DFT results

C11b Hf2Cu was studied in GGA-PBE, where its lattice constant a equals 3.185 Å and its lattice constant c equals 11.20 Å. As measured, it has a = 3.17, c = 11.133 Å (MoSi2 type).